First-principles data

| crystal | symmetry | method | electronic DOS in a window of about ±0.2 eV centered on the Fermi energy [states/eV per atom] | C11 [GPa] | C12 [GPa] | C13 [GPa] | C33 [GPa] | C44 [GPa] |
|---|---|---|---|---|---|---|---|---|
| BaNiIn | P63/mmc | GGA-PBEsol | 0.803 | 57.13 | 70.47 | 29.79 | 48.88 | 10.50 |